(101) face of α-cristobalite (SiO2) bearing 4.9 single silanols (≡Si–OH) per square nanometre, reaction O-Si(SiCl3)Cl2* + OH → O-Si(SiCl3)Cl(OH)* + Cl (ligand's substitution by a radical; following O-H* + Si2Cl6 → O-Si(SiCl3)Cl2* + HCl; the grafted Si is bonded to one O of the surface; SiCl3 = trichlorosilyl), 1.63 nm² surface cell by r²SCAN+rVV10 (remark: not checked against measurements) → adsorption energy before reaction (negative if bound) -0.27 eV, reaction energy (from the separated reactants to the separated products) -0.75 eV, reaction energy (from the separated reactants to the separated products, at the best site found) -0.99 eV, reaction energy (from the separated reactants to the adsorbed products, before desorption) -1.08 eV, desorption energy of the gaseous product 0.33 eV
Ge(110), with one H on each top Ge atom, etch step (*Ge)(*GeH)2GeBr + HBr(g) → (*GeH)2GeBr2 + *GeH (HBr breaking the Ge-Ge back bond), 1.36 nm² cell by HSE06-D3(BJ)//r²SCAN+rVV10 (remark: not checked against measurements) → adsorption energy before reaction (negative if bound) -0.27 eV, reaction energy (from the separated reactants to the product) -0.19 eV
β-Si3N4(0001) with Cl and NH coverages of 6.0 and 6.0 nm⁻², etch step (*N)2(*NH)SiCl + H2O(g) → (*N)2SiCl(OH)···*NH2 (H2O adding across the Si-N back bond (to *NH)), 1.50 nm² supercell by HSE06-D3(BJ)//r²SCAN+rVV10 with a ωB97M-V cluster correction (remark: not checked against measurements) → adsorption energy before reaction (negative if bound) -0.15 eV
Si(110), with one H on each top Si atom, etch step (*Si)(*SiH)2SiI + I2(g) → (*Si)(*SiH)SiI2 + *SiHI (I2 breaking the Si-Si chain bond), 1.25 nm² cell by HSE06-D3(BJ)//r²SCAN+rVV10 with a ωB97M-V cluster correction (remark: not checked against measurements) → adsorption energy before reaction (negative if bound) -0.41 eV, reaction energy (from the separated reactants to the product) 1.13 eV
amorphous Al2O3 with 7.2 OH per nm², reaction O-H* + SiH3(NiPr2) → O-SiH3* + HNiPr2 (first ligand exchange), 1.11 nm² cell by ωB97M-V//r²SCAN+rVV10 (remark: not checked against measurements; one patch of a glass that a learned potential made) → adsorption energy before reaction (negative if bound) -0.96 eV, reaction energy (from the separated reactants to the separated products) -0.76 eV, reaction energy (from the separated reactants to the separated products, at the best site found) -1.02 eV, reaction energy (from the separated reactants to the adsorbed products, before desorption) -1.23 eV, desorption energy of the gaseous product 0.47 eV